DFT results

[PBEsol rigid separation] gate stack of TiN, 1.8 nm of HfO2 and 0.7 nm of interfacial SiO2 with 1 titanium atom(s) incorporated in the cap plane and 2 nitrogen atom(s) in the oxygen plane: work of separation W_sep = 6.41 J m⁻²
[DFT (PBEsol)] Cu-first type-A CoSi2 contact to 3 × 10²⁰ cm⁻³ doped Si: work of separation W_sep = 2.55 J m⁻²